According to GGA-PBEsol, Mo on Cu(100)-supported pseudomorphic bilayer Zn (one adatom) (remark: the same calculation in r2SCAN+rVV10 missed its lab check on metal adatoms; a lower site may have been missed; the adatom is metastable, as it's lower once it enters or rearranges the surface; the adatom is partly embedded, or the surface buckles under it; probably depends on the cell's size; functionals disagree on its spin; the added element's arrangement is assumed) has an adsorption energy from the free atom (negative if bound) of -3.568 eV. According to r2SCAN+rVV10, a Zr adatom on Ru(0001) (remark: this method missed its lab check on metal adatoms) has an adsorption energy from the free atom (negative if bound) of -7.139 eV.